Calculated properties

CdSi4 (space group Fmmm, #69) by r2SCAN+SOC (remark: doubtful: it includes the strain energy of another functional's geometry) → formation energy per atom 0.39 eV/atom
In2GaAlN4 (space group Cm) by revPBE+D3(BJ) (remark: doubtful: it includes the strain energy of another functional's geometry) → formation energy per atom -0.39 eV/atom
lunar caustic (AgNO3) (space group R-3c, #167) by PBE (remark: doubtful) → formation energy per atom -0.28 eV/atom; vs experiment: AgNO3 (Pbca): formation enthalpy -123.1 kJ/mol (298 K)
Ge2Sb2Se2Te3 (space group Cm, #8) by rev-vdW-DF2 (remark: doubtful: it includes the strain energy of another functional's geometry) → formation energy per atom -0.11 eV/atom
TiNbO4 (space group Cmmm) by optB88-vdW (remark: doubtful: it includes the strain energy of another functional's geometry) → formation energy per atom -3.12 eV/atom
DyV4Al8 (space group I4/mmm) by PBE → formation energy per atom -0.26 eV/atom
InGa2PAs2 (space group P3m1, #156) by PET-OMAD-S (machine-learned potential) → formation energy per atom -0.26 eV/atom
InB5P2Sb4 (space group P3m1, #156) by LDA (remark: doubtful: it includes the strain energy of another functional's geometry) → formation energy per atom 0.26 eV/atom